First-principles data

- SrCu₄SbP₂ (P4/mmm): DFT-r2SCAN electrons per atom (filled shells, Cu 3d) 9.7, band centre from the Fermi level (filled shells, Cu 3d) -3.26 eV, electrons per atom (filled shells, Sb 5s) 1.7, band centre from the Fermi level (filled shells, Sb 5s) -9.73 eV, electrons per atom (filled shells, Sb 5p) 3.9, band centre from the Fermi level (filled shells, Sb 5p) -3.50 eV
- NdDy₂In₃Se₆ (C2/m): DFT-HSE06 (remark: 4f levels left out) computed band gap 1.06 eV
- K₂LaUS₄ (P2/m): r2SCAN+rVV10 magnetic moment 0.38 μB/atom
- In₅Pb₃ (P4/mmm): DFT-r2SCAN mean Bader charge (In) 0.00 e, mean Bader charge (Pb) 0.00 e